Computed values

1. Be2FeRuSi2 (space group Amm2): LDA (remark: doubtful: it includes the strain energy of another functional's geometry) mixing enthalpy with respect to I4mm BeRuSi and I4mm BeFeSi 35.02 meV/atom